| compound | space group | case | method | remark | γ_surf [J m-2] |
|---|---|---|---|---|---|
| K4PtNiH4 | P4/mmm | (110) surface, 11.4 Å film | WC | doubtful: it includes the strain energy of another functional's geometry | 0.22 |